Relaxed structures from a DFT study of interstitial Cu at the perfect screw dislocation in ZnSe (F-43m)

They can include metastable forms and reference structures, such as a clean host or a free molecule. Learned potentials proposed many of the starting structures, and made any amorphous part.

The defect in the dipole's cell (CuSe288Zn288, net moment 1 μB), relaxed in r2SCAN:
577
Lattice="21.2817 -19.6264 2.0022 20.5827 19.6264 -2.0039 0 0 16.0278" pbc="T T T"
Zn 30.059 10.24 -0.955
Se 13.8 9.327 -0.801
Se 27.722 9.483 -0.756
Zn 13.812 6.873 -0.695
Se 25.412 6.188 -0.573
Se 20.763 9.393 -0.559
Zn 16.114 10.151 -0.637
Zn 23.07 10.237 -0.593
Se 16.111 12.604 -0.618
Zn 25.377 13.526 -0.618
Se 18.462 6.091 -0.529
Zn 20.765 6.939 -0.503
Se 23.067 12.692 -0.531
Zn 18.416 13.445 -0.514
Zn 18.481 3.637 -0.358
Se 18.395 15.896 -0.361
Zn 20.691 16.748 -0.336
Se 20.607 19.196 -0.066
Zn 16.338 0.343 0.039
Zn 33.816 0.319 -0.034
Zn 23.186 0.439 -0.014
Zn 40.72 0.394 -0.035
Se 14.077 -0.514 0.146
Zn 29.764 0.734 0.212
Zn 21.023 -2.88 0.307
Se 5.663 2.923 0.315
Se 25.679 -3.657 0.401
Zn 14.104 -2.932 0.533
Zn 27.993 -2.843 0.48
Zn 35.928 3.603 0.456
Zn 7.933 3.799 0.585
Se 33.622 2.741 0.655
Se 7.966 6.226 0.713
Se 30.406 -6.944 0.8
Zn 11.804 -6.167 0.912
Se 11.798 -3.73 0.936
Zn 31.246 6.951 0.904
Se 10.301 9.387 0.955
Se 31.232 9.406 1.013
Zn 32.744 -6.211 1.109
Se 32.751 -3.761 1.118
Zn 10.315 6.933 1.056
Se 9.468 -6.932 1.166
Se 28.889 6.274 1.21
Zn 12.636 10.148 1.178
Se 12.676 2.723 1.308
Zn 28.883 3.857 1.291
Se 14.973 6.043 1.34
Zn 26.554 10.28 1.276
Zn 7.103 -2.853 1.438
Cu 31.545 -0.473 1.416
Zn 24.243 6.991 1.436
Se 17.281 9.344 1.379
Se 24.244 9.443 1.402
Zn 19.588 10.188 1.442
Se 26.556 12.732 1.361
Zn 14.944 13.414 1.378
Zn 35.052 -2.939 1.522
Zn 14.981 3.577 1.515
Se 21.941 6.142 1.508
Zn 17.282 6.887 1.455
Se 19.585 12.643 1.486
Zn 21.889 13.487 1.487
Se 4.774 -3.642 1.553
Se 26.612 2.912 1.583
Se 21.865 15.941 1.645
Se 19.668 2.833 1.675
Zn 21.959 3.691 1.673
Se 6.887 -0.377 1.828
Se 34.999 -0.504 1.935
Zn 2.299 0.439 1.927
Se 24.315 -0.401 2.023
Zn 19.774 0.391 2.007
Zn 37.28 0.358 1.982
Zn 26.573 0.453 1.954
Se 17.503 -0.475 2.065
Zn 12.784 0.284 2.055
Se 20.026 -16.791 2.287
Zn 22.316 -15.931 2.27
Se 22.199 -3.69 2.332
Zn 8.991 0.635 2.252
Zn 4.489 3.747 2.331
Se 22.292 -13.483 2.446
Zn 17.563 -2.918 2.352
Zn 24.498 -2.84 2.37
Se 37.129 2.793 2.41
Zn 17.635 -12.729 2.516
Zn 24.592 -12.633 2.505
Zn 19.935 -9.434 2.532
Se 19.928 -6.983 2.504
Zn 22.232 -6.139 2.488
Se 15.272 -3.762 2.528
Se 15.324 -13.564 2.635
Se 17.628 -10.276 2.606
Se 24.592 -10.184 2.558
Se 26.903 -6.9 2.603
Zn 15.285 -6.203 2.634
Se 29.239 -3.64 2.553
Se 9.141 3.008 2.613
Zn 26.904 -9.351 2.682
Zn 12.979 -9.446 2.813
Zn 29.23 -6.101 2.76
Zn 32.461 3.646 2.75
Se 12.969 -7 2.885
Zn 29.806 0.709 2.854
Se 32.425 6.105 2.86
Zn 10.649 -2.851 2.969
Se 33.916 -7.032 3.135
Zn 31.592 -3.001 3.121
Se 11.481 6.083 3.106
Zn 30.061 10.238 3.054
Zn 8.303 -6.091 3.21
Se 10.778 -0.452 3.22
Zn 11.525 3.624 3.218
Se 13.799 9.326 3.209
Se 30.086 3.071 3.26
Zn 13.811 6.872 3.313
Zn 27.718 7.032 3.251
Se 27.725 9.476 3.26
Se 8.305 -3.628 3.382
Se 25.417 6.186 3.433
Se 20.761 9.394 3.447
Zn 16.113 10.152 3.37
Zn 23.069 10.238 3.414
Se 16.11 12.604 3.389
Zn 25.376 13.527 3.39
Se 36.217 -3.765 3.519
Se 18.461 6.092 3.477
Zn 20.764 6.941 3.502
Se 23.066 12.692 3.476
Zn 18.414 13.447 3.493
Zn 3.585 -2.845 3.591
Se 16.188 2.778 3.57
Zn 18.48 3.639 3.649
Zn 25.431 3.736 3.566
Se 18.394 15.898 3.648
Zn 38.511 -2.915 3.658
Se 31.663 -0.634 3.704
Se 23.139 2.882 3.69
Zn 20.689 16.749 3.671
Se 38.455 -0.47 3.95
Se 3.462 -0.393 3.897
Se 27.844 -0.335 3.947
Zn 5.717 0.501 3.881
Se 20.608 19.198 3.94
Se 20.931 -0.431 4.038
Zn 16.338 0.344 4.047
Zn 23.203 0.44 4.011
Zn 40.729 0.396 3.966
Zn 33.878 0.317 4.056
Se 14.077 -0.513 4.154
Se 23.489 -16.747 4.253
Zn 18.843 -15.979 4.322
Zn 21.029 -2.876 4.315
Se 5.662 2.923 4.321
Se 18.736 -3.728 4.366
Se 25.714 -3.628 4.399
Se 18.815 -13.528 4.499
Se 25.766 -13.438 4.509
Zn 21.118 -12.679 4.46
Se 21.114 -10.227 4.531
Se 23.419 -6.927 4.502
Zn 18.759 -6.176 4.506
Zn 14.104 -2.931 4.54
Zn 28.03 -2.777 4.46
Zn 35.933 3.605 4.47
Zn 16.462 -9.462 4.625
Zn 23.42 -9.38 4.554
Se 16.455 -7.014 4.627
Zn 25.73 -6.084 4.581
Zn 7.932 3.799 4.593
Zn 14.165 -12.726 4.672
Zn 28.069 -12.602 4.699
Se 28.075 -10.16 4.707
Se 33.632 2.744 4.66
Se 7.966 6.226 4.72
Se 14.147 -10.274 4.789
Se 30.407 -6.946 4.807
Zn 30.409 -9.399 4.923
Zn 11.804 -6.167 4.92
Se 11.798 -3.73 4.944
Zn 31.249 6.939 4.912
Se 10.3 9.387 4.962
Se 31.231 9.394 5.02
Zn 32.757 -6.24 5.131
Zn 10.314 6.933 5.063
Se 9.469 -6.933 5.175
Se 32.773 -3.817 5.159
Se 28.903 6.219 5.223
Zn 12.637 10.139 5.194
Se 12.675 2.723 5.315
Zn 28.875 3.78 5.309
Se 14.972 6.043 5.348
Zn 26.553 10.28 5.283
Zn 7.101 -2.853 5.445
Zn 24.243 6.988 5.439
Se 17.28 9.344 5.386
Se 24.244 9.441 5.408
Zn 19.586 10.189 5.448
Se 26.555 12.732 5.369
Zn 14.946 13.408 5.391
Zn 35.054 -2.94 5.53
Zn 14.979 3.577 5.522
Se 21.94 6.144 5.514
Zn 17.28 6.888 5.461
Se 19.583 12.644 5.493
Zn 21.888 13.488 5.494
Se 4.773 -3.641 5.561
Se 26.598 2.931 5.59
Se 19.669 2.835 5.68
Zn 21.961 3.694 5.673
Se 21.864 15.942 5.653
Se 6.885 -0.377 5.835
Zn 2.3 0.44 5.934
Zn 26.669 0.498 5.915
Se 35.069 -0.524 5.979
Se 24.399 -0.386 6.022
Zn 37.315 0.35 5.994
Zn 19.774 0.393 6.014
Se 17.503 -0.474 6.072
Zn 12.782 0.285 6.062
Se 20.028 -16.789 6.294
Zn 22.317 -15.928 6.277
Se 22.217 -3.679 6.337
Zn 8.989 0.635 6.259
Zn 4.49 3.749 6.337
Zn 17.564 -2.917 6.359
Zn 24.519 -2.832 6.366
Se 37.137 2.79 6.419
Se 22.294 -13.48 6.453
Zn 17.639 -12.725 6.524
Zn 24.594 -12.629 6.511
Zn 19.939 -9.429 6.539
Se 19.935 -6.977 6.51
Zn 22.24 -6.131 6.493
Se 15.273 -3.762 6.535
Se 15.33 -13.561 6.644
Se 17.632 -10.272 6.613
Se 24.595 -10.179 6.564
Se 26.909 -6.891 6.608
Zn 15.284 -6.204 6.641
Se 29.242 -3.617 6.555
Se 9.141 3.008 6.62
Zn 26.906 -9.343 6.688
Zn 12.977 -9.45 6.821
Zn 29.236 -6.077 6.759
Zn 32.465 3.613 6.763
Se 12.969 -7.003 6.893
Se 32.418 6.079 6.868
Zn 10.648 -2.851 6.976
Zn 31.583 -2.924 7.113
Se 31.777 -0.536 7.11
Se 11.481 6.083 7.113
Zn 30.06 10.234 7.059
Se 33.921 -7.045 7.16
Zn 8.302 -6.092 7.217
Se 10.776 -0.452 7.227
Zn 11.525 3.624 7.225
Zn 27.722 7.022 7.244
Se 13.802 9.322 7.223
Se 30.078 3.001 7.293
Zn 13.812 6.869 7.323
Se 27.726 9.467 7.262
Se 8.304 -3.629 7.389
Se 25.417 6.187 7.439
Zn 16.115 10.148 7.38
Zn 23.068 10.238 7.419
Se 16.113 12.599 7.401
Zn 25.375 13.527 7.397
Se 36.221 -3.775 7.533
Se 18.46 6.093 7.483
Zn 20.763 6.941 7.508
Se 20.761 9.395 7.453
Se 23.065 12.692 7.482
Zn 18.415 13.444 7.503
Zn 3.584 -2.844 7.599
Se 16.186 2.778 7.576
Zn 25.418 3.742 7.585
Zn 38.509 -2.918 7.671
Zn 29.889 0.644 7.659
Se 23.134 2.88 7.693
Zn 18.479 3.64 7.652
Se 18.396 15.895 7.659
Zn 20.689 16.748 7.68
Se 3.461 -0.392 7.905
Zn 5.716 0.502 7.889
Se 38.471 -0.473 7.971
Se 20.948 -0.429 8.034
Se 27.782 -0.378 8.018
Zn 23.225 0.438 7.993
Zn 40.74 0.397 7.98
Se 20.612 19.196 7.956
Zn 16.334 0.344 8.052
Zn 33.78 0.304 8.093
Se 14.074 -0.514 8.16
Se 23.491 -16.746 8.259
Zn 18.846 -15.977 8.331
Zn 21.035 -2.875 8.318
Se 5.663 2.924 8.328
Se 18.74 -3.727 8.371
Se 25.707 -3.637 8.41
Se 18.818 -13.526 8.507
Se 25.767 -13.435 8.516
Zn 21.12 -12.678 8.468
Se 21.114 -10.227 8.539
Se 23.417 -6.929 8.51
Zn 18.76 -6.176 8.512
Zn 14.103 -2.932 8.547
Zn 28.036 -2.84 8.493
Zn 35.934 3.599 8.475
Zn 16.459 -9.465 8.631
Zn 23.42 -9.381 8.56
Se 16.455 -7.016 8.633
Zn 25.728 -6.093 8.586
Zn 7.933 3.801 8.599
Zn 14.158 -12.737 8.68
Zn 28.07 -12.598 8.705
Se 28.076 -10.155 8.712
Se 33.629 2.747 8.688
Se 7.967 6.228 8.726
Se 14.143 -10.283 8.796
Se 30.405 -6.936 8.809
Zn 30.411 -9.39 8.927
Zn 11.803 -6.168 8.926
Zn 31.249 6.935 8.916
Se 11.797 -3.731 8.951
Se 10.301 9.391 8.966
Se 31.23 9.391 9.025
Zn 32.747 -6.204 9.128
Se 32.753 -3.773 9.148
Zn 10.315 6.936 9.069
Se 9.468 -6.937 9.181
Se 28.899 6.227 9.229
Zn 12.634 10.153 9.197
Se 12.676 2.723 9.322
Zn 28.86 3.799 9.318
Zn 26.555 10.276 9.286
Se 14.973 6.041 9.357
Zn 24.24 6.991 9.445
Se 17.282 9.342 9.396
Se 24.242 9.442 9.413
Se 26.556 12.729 9.373
Zn 14.944 13.411 9.396
Zn 7.101 -2.853 9.452
Zn 35.044 -2.942 9.529
Zn 14.98 3.576 9.53
Se 21.938 6.143 9.518
Zn 17.282 6.886 9.47
Zn 19.588 10.187 9.457
Se 19.585 12.642 9.502
Zn 21.889 13.487 9.501
Se 4.773 -3.641 9.568
Se 26.588 2.928 9.602
Se 19.664 2.833 9.683
Zn 21.954 3.693 9.677
Se 21.866 15.941 9.661
Se 6.885 -0.376 9.843
Zn 2.302 0.44 9.944
Se 35.048 -0.521 9.975
Se 24.365 -0.394 10.036
Zn 19.773 0.391 10.007
Zn 37.302 0.353 9.993
Zn 26.617 0.501 9.974
Se 17.503 -0.476 10.073
Zn 12.781 0.284 10.069
Se 20.031 -16.788 10.303
Zn 22.319 -15.927 10.285
Se 22.211 -3.683 10.345
Zn 8.989 0.636 10.265
Zn 4.491 3.748 10.345
Zn 17.563 -2.919 10.363
Zn 24.512 -2.841 10.377
Se 37.134 2.79 10.429
Se 22.295 -13.48 10.461
Zn 17.636 -12.727 10.531
Zn 24.595 -12.629 10.519
Zn 19.937 -9.431 10.546
Se 19.932 -6.98 10.517
Zn 22.237 -6.135 10.5
Se 15.272 -3.764 10.541
Se 17.63 -10.274 10.62
Se 24.595 -10.18 10.571
Se 26.907 -6.893 10.617
Zn 15.283 -6.205 10.647
Se 29.237 -3.628 10.581
Se 9.141 3.009 10.627
Se 15.327 -13.566 10.651
Zn 26.906 -9.345 10.695
Zn 12.976 -9.452 10.827
Zn 29.236 -6.09 10.769
Zn 32.458 3.626 10.774
Se 12.968 -7.005 10.899
Se 32.412 6.088 10.879
Zn 10.647 -2.852 10.983
Zn 31.572 -2.892 11.098
Se 31.729 -0.497 11.076
Se 11.481 6.085 11.119
Zn 30.059 10.233 11.065
Se 33.915 -7.028 11.157
Zn 8.302 -6.093 11.223
Se 10.775 -0.452 11.235
Zn 11.525 3.625 11.232
Se 13.8 9.328 11.225
Se 30.064 3.02 11.303
Zn 13.812 6.874 11.329
Zn 27.717 7.023 11.256
Se 27.724 9.468 11.268
Se 8.304 -3.63 11.396
Se 25.411 6.191 11.445
Zn 16.114 10.15 11.386
Zn 23.069 10.236 11.427
Se 16.112 12.603 11.407
Zn 25.376 13.527 11.401
Se 36.215 -3.77 11.537
Se 18.461 6.09 11.491
Zn 20.764 6.938 11.516
Se 20.762 9.392 11.461
Se 23.066 12.691 11.489
Zn 18.415 13.444 11.509
Zn 3.584 -2.844 11.606
Se 16.188 2.776 11.584
Zn 25.405 3.748 11.596
Zn 38.506 -2.918 11.676
Zn 29.851 0.672 11.705
Se 23.123 2.881 11.699
Zn 18.481 3.637 11.661
Se 18.394 15.895 11.664
Zn 20.689 16.748 11.687
Se 3.462 -0.393 11.915
Zn 5.717 0.502 11.897
Se 38.454 -0.472 11.977
Se 20.921 -0.435 12.037
Se 27.761 -0.382 12.033
Zn 33.769 0.325 12.038
Zn 23.189 0.438 12
Zn 40.728 0.394 11.988
Se 20.605 19.195 11.962
Zn 16.336 0.342 12.056
Se 14.075 -0.515 12.165
Se 23.492 -16.746 12.267
Zn 18.844 -15.978 12.337
Zn 21.026 -2.88 12.325
Se 5.663 2.924 12.336
Se 18.733 -3.731 12.377
Se 25.698 -3.641 12.423
Se 18.816 -13.528 12.513
Se 25.767 -13.436 12.523
Zn 21.118 -12.68 12.474
Se 21.112 -10.229 12.546
Se 23.414 -6.932 12.518
Zn 18.756 -6.18 12.518
Zn 28.022 -2.845 12.512
Zn 35.921 3.599 12.48
Zn 16.457 -9.467 12.638
Zn 23.418 -9.385 12.567
Se 16.452 -7.018 12.64
Zn 25.725 -6.098 12.596
Zn 14.102 -2.933 12.553
Zn 7.933 3.801 12.607
Zn 14.155 -12.737 12.686
Zn 28.071 -12.6 12.712
Se 28.077 -10.157 12.719
Se 33.615 2.749 12.696
Se 7.967 6.228 12.734
Se 14.141 -10.284 12.803
Se 30.405 -6.94 12.819
Zn 30.412 -9.395 12.935
Zn 11.803 -6.169 12.932
Zn 31.24 6.939 12.928
Se 11.797 -3.732 12.957
Se 10.301 9.39 12.974
Se 31.228 9.394 13.034
Zn 32.742 -6.196 13.127
Se 32.746 -3.756 13.136
Zn 10.316 6.935 13.076
Se 9.467 -6.938 13.187
Se 28.891 6.227 13.239
Zn 12.634 10.156 13.2
Se 12.677 2.723 13.329
Zn 28.846 3.797 13.343
Zn 26.552 10.283 13.29
Se 14.974 6.042 13.362
Se 17.282 9.342 13.401
Se 24.243 9.442 13.421
Se 26.555 12.734 13.379
Zn 14.943 13.416 13.401
Zn 7.102 -2.853 13.458
Zn 35.041 -2.945 13.534
Zn 14.981 3.576 13.536
Se 21.938 6.142 13.527
Zn 17.283 6.885 13.476
Zn 24.239 6.989 13.457
Zn 19.589 10.186 13.463
Se 19.586 12.641 13.507
Zn 21.891 13.486 13.508
Se 4.774 -3.641 13.574
Se 26.57 2.933 13.606
Se 19.666 2.832 13.694
Zn 21.957 3.692 13.691
Se 21.867 15.94 13.666
Se 6.887 -0.376 13.849
Se 35.018 -0.511 13.95
Se 24.327 -0.398 14.032
Zn 2.298 0.438 13.951
Zn 19.767 0.39 14.02
Zn 37.288 0.358 14
Zn 26.573 0.508 13.964
Se 17.498 -0.477 14.082
Zn 12.785 0.284 14.076
Se 20.029 -16.79 14.309
Zn 22.318 -15.93 14.291
Zn 8.992 0.635 14.271
Se 22.199 -3.689 14.351
Zn 17.561 -2.92 14.371
Zn 24.497 -2.841 14.387
Se 37.13 2.792 14.431
Zn 4.489 3.747 14.352
Se 22.293 -13.483 14.467
Zn 17.633 -12.73 14.537
Zn 24.593 -12.633 14.525
Se 19.927 -6.983 14.524
Zn 22.231 -6.14 14.507
Se 15.27 -3.765 14.548
Se 17.627 -10.277 14.627
Se 24.593 -10.184 14.578
Zn 19.934 -9.435 14.553
Se 26.903 -6.9 14.625
Se 29.23 -3.639 14.592
Se 9.142 3.008 14.634
Se 15.323 -13.567 14.658
Zn 26.904 -9.351 14.702
Zn 15.282 -6.206 14.654
Zn 12.974 -9.452 14.834
Zn 29.231 -6.101 14.78
Zn 32.411 3.623 14.792
Se 12.967 -7.005 14.906
Se 32.408 6.087 14.887
Zn 10.649 -2.851 14.989
Zn 31.569 -2.933 15.096
Se 31.639 -0.49 15.135
Se 11.481 6.084 15.126
Se 33.912 -7.021 15.157
Zn 8.303 -6.092 15.229
Se 10.778 -0.452 15.241
Zn 11.526 3.624 15.239
Se 30.046 2.98 15.299
Zn 27.708 7.042 15.254
Se 8.305 -3.628 15.402
Se 36.211 -3.763 15.542
Zn 3.586 -2.845 15.612
Se 16.188 2.777 15.591
Zn 25.42 3.74 15.625
Zn 38.507 -2.917 15.681
Se 23.13 2.882 15.712
Se 3.463 -0.394 15.919
Zn 5.718 0.501 15.903
Se 38.441 -0.471 15.981
Se 20.918 -0.435 16.049
Se 27.67 -0.416 15.984
Se 23.49 -16.747 16.274
Zn 18.844 -15.98 16.342
Se 18.73 -3.732 16.385
Se 18.814 -13.53 16.519
Se 25.766 -13.438 16.53
Zn 21.117 -12.683 16.481
Se 23.406 -6.94 16.524
Zn 18.755 -6.18 16.526
Se 21.109 -10.233 16.552
Zn 16.456 -9.468 16.645
Zn 23.415 -9.39 16.574
Se 16.451 -7.019 16.647
Zn 25.716 -6.108 16.604
Zn 14.151 -12.739 16.693
Zn 28.07 -12.601 16.719
Se 28.076 -10.158 16.727
Se 14.14 -10.285 16.81
Zn 30.412 -9.399 16.944
